Simulation summary

An O atom (bonded to 2 Ga and 1 Zn at 1.81 to 1.89 Å) in amorphous oxide with a metal composition of In:Ga:Zn = 1:4:1 (melt-quench model no. 1, without defects) was studied in DFT (r2SCAN) (remark: such values missed their lab check; a learned potential made the glass), where its C_Q (e²qQ/h) of ¹⁷O equals 5.75 MHz and its η (EFG) equals 0.49. Within HSE06 on r2SCAN geometries, an O atom (bonded to 2 In, 1 Ga and 1 Zn; 3.46 Å from the defect) at interstitial H (charge -1; as a hydroxyl; nearest metals Zn at 2.4 Å, Zn at 2.5 Å, In at 2.5 Å, In at 2.9 Å and In at 3.3 Å) in amorphous oxide with a metal composition of In:Ga:Zn = 5:1:3 (remark: such values missed their lab check; a learned potential made the glass; it may ionize in a larger cell; metals trap two of the electrons, and in HSE06 such forms are almost never as stable as charge +1; includes a lasting rearrangement of the glass) is found to have a C_Q (e²qQ/h) of ¹⁷O of 2.51 MHz. An O atom (bonded to 2 Ga and 1 Zn; 2.99 Å from the defect) at an O vacancy holding two H (charge 0; as two H on metals; the missing O was bonded to 2 In and 1 Ga; nearest metals Ga at 1.8 Å, In at 2.3 Å, Zn at 2.8 Å, In at 2.9 Å and Zn at 3.5 Å) in amorphous InGaZnO4 cooled from the melt at 270 K/ps was studied in DFT (r2SCAN) (remark: such values missed their lab check; a learned potential made the glass; includes a lasting rearrangement of the glass), where its C_Q (e²qQ/h) of ¹⁷O equals 5.47 MHz and its η (EFG) equals 0.57. Within LAK on r2SCAN geometries, an O atom (bonded to 3 Ga; 3.17 Å from the defect) at an O vacancy holding one H (charge -1; as H on metal; the missing O was bonded to 3 Ga; nearest metals Ga at 1.7 Å, Ga at 1.9 Å, Ga at 2.3 Å, Ga at 3.4 Å and Ga at 3.6 Å) in amorphous Ga2O3 (remark: such values missed their lab check; a learned potential made the glass; metals trap two of the electrons, and in HSE06 such forms are almost never as stable as charge +1) is found to have a C_Q (e²qQ/h) of ¹⁷O of 5.14 MHz. Within DFT (r2SCAN), an O atom (bonded to 2 In and 2 Zn; 2.53 Å from the defect) at an O vacancy holding one H (charge -1; as H on metal; the missing O was bonded to 3 In and 1 Zn; nearest metals In at 1.7 Å, Zn at 2.0 Å, Zn at 2.2 Å, Zn at 2.7 Å and Zn at 3.0 Å) in In-Zn-O in the amorphous phase (In:Zn at. ratio 1:3) (remark: such values missed their lab check; a learned potential made the glass; it may ionize in a larger cell; metals trap two of the electrons, and in HSE06 such forms are almost never as stable as charge +1) is found to have a C_Q (e²qQ/h) of ¹⁷O of -2.81 MHz and a η (EFG) of 0.28. An O atom (bonded to 2 In and 1 Ga at 1.79 to 2.11 Å) in In-Ga-O in the amorphous phase (In:Ga at. ratio 1:1) (melt-quench model no. 2, without defects) was studied in r2SCAN with semicore states (remark: such values missed their lab check; a learned potential made the glass), where its C_Q (e²qQ/h) of ¹⁷O equals 4.45 MHz. Within HSE06 on r2SCAN geometries, an O atom (bonded to 1 In and 2 Zn; 2.97 Å from the defect) at interstitial H (charge +1; as a hydroxyl; nearest metals In at 2.7 Å, Ga at 2.7 Å, In at 2.7 Å, In at 2.8 Å and In at 2.9 Å) in amorphous In-Ga-Zn oxide (In:Ga:Zn = 4:1:1) (remark: such values missed their lab check; a learned potential made the glass; the sign means little, as η is near 1) is found to have a C_Q (e²qQ/h) of ¹⁷O of -4.24 MHz. Within HSE06 on r2SCAN geometries, an O atom (bonded to 2 In and 1 Ga; 3.04 Å from the defect) at interstitial H (charge +1; as a hydroxyl; nearest metals Zn at 2.4 Å, Ga at 2.4 Å, In at 2.4 Å, Ga at 2.8 Å and In at 2.8 Å) in amorphous oxide with a metal composition of In:Ga:Zn = 1:2:1 (remark: such values missed their lab check; a learned potential made the glass) is found to have a C_Q (e²qQ/h) of ¹⁷O of 5.19 MHz.